Calculated properties

When an ordered monolayer of the thiol C11H24OS (R-SH → RS* + ½ H2, R = 11-hydroxyundecyl) on clean Mo(110) (molecular coverage 4.09 nm⁻², 2 per periodic cell) is calculated with r²SCAN+rVV10 on rev-vdW-DF2 geometries (remark: not checked against measurements), the per-molecule reaction energy ΔEr (from the uncoated surface and gaseous reactant, ΔEr < 0 favorable) is -3.58 eV and the bare-surface work function Φ0 is 4.77 eV.

When an ordered monolayer of the phosphonic acid C11H25O3P (R-PO(OH)2 → RPO3H* + H*, R = undecyl, H* on a surface anion) on bare anatase TiO2(101) (5.17 molecules per nm², 2 per cell) is calculated with optB88-vdW on rev-vdW-DF2 geometries (remark: not checked against measurements; protons moved, so the layer isn't quite the equation's product), the per-molecule reaction energy ΔEr (from the uncoated surface and gaseous reactant, ΔEr < 0 favorable) is -3.26 eV.

When an ordered monolayer of the phosphonic acid C4H11O3P (R-PO(OH)2 → RPO3H* + ½ H2, R = butyl) on bare Ru(0001) (4.54 molecules per nm², 2 per cell) is calculated with BEEF-vdW on rev-vdW-DF2 geometries (remark: not checked against measurements), the per-molecule reaction energy ΔEr (from the uncoated surface and gaseous reactant, ΔEr < 0 favorable) is -1.66 eV and the bare-surface work function Φ0 is 5.23 eV.

We ran BEEF-vdW on rev-vdW-DF2 geometries on an ordered monolayer of the thiol C12H26S (R-SH → RS* + ½ H2, R = dodecyl) on clean Pt(111) (molecular coverage 5 nm⁻², 1 per periodic cell) (remark: not checked against measurements) and found that its per-molecule reaction energy ΔEr (from the uncoated surface and gaseous reactant, ΔEr < 0 favorable) is -1.60 eV and its bare-surface work function Φ0 is 5.92 eV.

We ran BEEF-vdW on rev-vdW-DF2 geometries on an ordered monolayer of the amine C6H7N (R-NH2 → RNH2*, R = phenyl) on clean Co(0001) (molecular coverage 3.17 nm⁻², 1 per periodic cell) (remark: not checked against measurements) and found that its per-molecule reaction energy ΔEr (from the uncoated surface and gaseous reactant, ΔEr < 0 favorable) is -0.66 eV and its bare-surface work function Φ0 is 5.14 eV.

When an ordered monolayer of the amine C18H39N (R-NH2 → RNH2*, R = octadecyl) on bare W(110) (4.72 molecules per nm², 1 per cell) is calculated with optB88-vdW on rev-vdW-DF2 geometries (remark: not checked against measurements), the per-molecule reaction energy ΔEr (from the uncoated surface and gaseous reactant, ΔEr < 0 favorable) is -3.18 eV.

We ran optB88-vdW on rev-vdW-DF2 geometries on an ordered monolayer of the carboxylic acid C11H5F17O2 (R-COOH → RCOO* + H*, R = 1H,1H,2H,2H-perfluorodecyl, H* on a surface anion) on clean (001) surface of monoclinic HfO2 (molecular coverage 1.9 nm⁻², 1 per periodic cell) (remark: not checked against measurements; includes a rearrangement of the surface) and found that its per-molecule reaction energy ΔEr (from the uncoated surface and gaseous reactant, ΔEr < 0 favorable) is -3.99 eV.

When an ordered monolayer of the carboxylic acid C12H22O2 (R-COOH → RCOO* + H*, R = undec-10-enyl, H* on a surface anion) on bare α-Al2O3(0001) slab (molecular coverage 5.11 nm⁻², 1 per periodic cell) is calculated with optB88-vdW on rev-vdW-DF2 geometries (remark: not checked against measurements), the per-molecule reaction energy ΔEr (from the uncoated surface and gaseous reactant, ΔEr < 0 favorable) is -3.46 eV.

When an ordered monolayer of the carboxylic acid C7H6O2 (R-COOH → RCOO* + ½ H2, R = phenyl) on clean Cu(111) (molecular coverage 3.64 nm⁻², 1 per periodic cell) is calculated with r²SCAN+rVV10 on rev-vdW-DF2 geometries (remark: not checked against measurements), the per-molecule reaction energy ΔEr (from the uncoated surface and gaseous reactant, ΔEr < 0 favorable) is -1.12 eV and the bare-surface work function Φ0 is 4.95 eV.

We ran BEEF-vdW on rev-vdW-DF2 geometries on an ordered monolayer of the phosphonic acid C6H7O3P (R-PO(OH)2 → RPO3H* + ½ H2, R = phenyl) on clean Ta(110) (molecular coverage 3.72 nm⁻², 2 per periodic cell) (remark: not checked against measurements) and found that its per-molecule reaction energy ΔEr (from the uncoated surface and gaseous reactant, ΔEr < 0 favorable) is -2.83 eV and its bare-surface work function Φ0 is 5.00 eV.

When an ordered monolayer of the phosphonic acid C4H11O3P (R-PO(OH)2 → RPO3* + H2, R = butyl) on unfunctionalized TiN(100) (molecular coverage 3.2 nm⁻², 2 per periodic cell) is calculated with rev-vdW-DF2 (remark: not checked against measurements), the per-molecule reaction energy ΔEr (from the uncoated surface and gaseous reactant, ΔEr < 0 favorable) is -3.32 eV, the reaction energy per unit area relative to the uncoated surface and gas-phase molecules (negative = favorable) is -10.6 eV/nm² and the bare-surface work function Φ0 is 3.19 eV.

When an ordered monolayer of the alkene C20H40 (Si-H* + R-CH=CH2 → Si-CH2CH2R*, R = octadecyl) on (111) face of Si with one Si–H bond per top-layer atom (molecular coverage 3.91 nm⁻², 2 per periodic cell) is calculated with BEEF-vdW on rev-vdW-DF2 geometries (remark: not checked against measurements), the per-molecule reaction energy ΔEr (from the uncoated surface and gaseous reactant, ΔEr < 0 favorable) is -2.05 eV.

When an ordered monolayer of the carboxylic acid C12H24O2 (R-COOH → RCOO* + H*, R = undecyl, H* on a surface anion) on clean (001) surface of monoclinic WO3 (molecular coverage 1.84 nm⁻², 1 per periodic cell) is calculated with rev-vdW-DF2 (remark: not checked against measurements; protons moved, so the layer isn't quite the equation's product), the per-molecule reaction energy ΔEr (from the uncoated surface and gaseous reactant, ΔEr < 0 favorable) is -2.01 eV and the reaction energy per unit area relative to the uncoated surface and gas-phase molecules (negative = favorable) is -3.7 eV/nm².

We ran r²SCAN+rVV10 on rev-vdW-DF2 geometries on an ordered monolayer of the thiol C12H23F3S (R-SH → RS* + H*, R = 12,12,12-trifluorododecyl, H* on a surface anion) on unfunctionalized Cu2O(111) (molecular coverage 3.23 nm⁻², 1 per periodic cell) (remark: not checked against measurements; a non-stoichiometric surface may be more stable; includes a rearrangement of the surface) and found that its per-molecule reaction energy ΔEr (from the uncoated surface and gaseous reactant, ΔEr < 0 favorable) is -2.83 eV.

When an ordered monolayer of the aminosilane C6H17NSi (O-H* + R-SiMe2(NMe2) → O-SiMe2R* + HNMe2, R = ethyl) on α-quartz SiO2(0001) with 9.7 geminal silanols per nm² (2.44 molecules per nm², 2 per cell) is calculated with BEEF-vdW on rev-vdW-DF2 geometries (remark: not checked against measurements), the per-molecule reaction energy ΔEr (from the uncoated surface and gaseous reactant, ΔEr < 0 favorable) is -0.76 eV.